DFT results

r2SCAN meta-GGA predicts that a film with its surfaces parallel to the (001) planes of Zn$_{5}$Mn$_{2}$ (about 10 Å thick ({11-23} on the underlying hexagonal axes), with Cr for the outermost Mn) has a calculated band gap of 0.00 eV.

r2SCAN meta-GGA predicts that the tetragonal In$_{2}$CuAu$_{6}$ (001) surface (P4$_{2}$/mnm) (4.0 Å film) has a nearest-neighbor distance averaged over all atoms of 2.667 angstrom, a separation of the film's two opposite outermost atomic planes of 3.350 angstrom and a separation of the closest pair of atoms of 2.574 angstrom.